formula	space group	system	theory	calculated E_g [eV]
(010)-oriented BaMgAl2Si surface	Imm2, #44	slab thickness = 9.2 Å	HSE06 hybrid DFT	0.00
CaNi2SiAs	I4mm, #107	-	GGA-PBEsol	0.00
(101)-oriented Mg5Ag4Zn surface	P4/mmm, #123	slab thickness = 9.8 Å	r2SCAN+rVV10	0.00
PtSbSe	Pmn21	(010) surface, 20.7 Å film	HSE06 hybrid DFT	0.00